{"formula": "La₂CoNiO₆", "sg": "R3̄", "xc": "r²SCAN+SOC", "remark": "doubtful: the run may have ended in a false, metastable or unconverged electronic or spin state", "electronic density of states near the Fermi level (within about 0.4 eV) [states/eV per atom]": 0.481, "maximum site-projected spin moment [μ_B]": 1.464, "maximum absolute m_orb over all atomic sites [μ_B]": 0.164, "mixing enthalpy with respect to R3̄c LaNiO₃ and R3̄c LaCoO₃ [meV atom⁻¹]": 9.604}